Simulation summary

| formula | symmetry | theory | remark | high-frequency dielectric constant | refr. index | birefringence δ | below-gap reflectance | electronic polarisability [Å³ per formula unit] | highest infrared-active longitudinal optical mode frequency [cm^-1] |
|---|---|---|---|---|---|---|---|---|---|
| orthorhombic La3NbO4Se2F2 | Pnma, #62 | r2SCAN meta-GGA | has imaginary modes | 5.36 | 2.32 | 0.101 | 0.157 | 29.2 | 841 |